First-principles data

- Ta3WCu4Al4 in No. 8, zirconium-on-tantalum substitution (next to 5 Al, 7 Cu, 3 Ta and 1 W), 11.1% Zr: HSE06 (remark: doubtful: the average over energy may be far from the value at the Fermi level itself, and can even change the other way) mean density of states in a window of roughly ±0.4 eV centred on EF 0.297 states/eV per atom
- CuGePSe in R3m, neutral Ge vacancy, 28-atom cell: N12 mean density of states in a window of roughly ±0.4 eV centred on EF 0.402 states/eV per atom
- MgIrP in No. 14, iron-on-iridium substitution, 1 in 8: PBEsol mean density of states in a window of roughly ±0.4 eV centred on EF 0.302 states/eV per atom
- Ag3Al5 in No. 156, zinc-on-aluminum substitution (site 6 of 10), 3.33% Zn: HSE12 (remark: doubtful: differences from other cells or methods may come from unequal k-meshes, smearings or other settings) mean density of states in a window of roughly ±0.4 eV centred on EF 0.294 states/eV per atom